First-principles data

Compound  Case  Functional  Remark  r(C···Si) of the scissile bond in the transition structure [angstrom]  Modulus of the imaginary harmonic frequency of the transition structure on a rigid slab [cm⁻¹]  q_ads(TS), net Bader charge [e]  Change in forward activation energy on including zero-point energy [eV]
the reaction SiH3CH3* → CH3* + SiH3* on Si-terminated CoSi2(111) precovered with 6.3 CH2CHCH2 per nm²  1.12 nm² cell  rev-vdW-DF2  the barrier may be too high, as the path starts above the reactants' lowest state; a structure isn't fully relaxed; the surface itself rearranges; the layer rearranges into a higher form than its reference, and a lower one may exist; the search may have missed a lower arrangement of the layer; the barrier may be too low, as DFT didn't follow the whole path  2.71  249  -0.32  -0.05
dissociation of adsorbed SiH3CH3 into adsorbed CH3 and SiH3 on the Si-terminated (112) surface of tetragonal MoSi2 carrying 16.9 F atoms per nm²  slab cell with a surface area of 1.24 nm²  rev-vdW-DF2  the layer has a lower arrangement that the search missed; the surface itself rearranges; the layer rearranges into a higher form than its reference, and a lower one may exist; may include a further rebuilding of the surface  2.40  240  0.05  0.00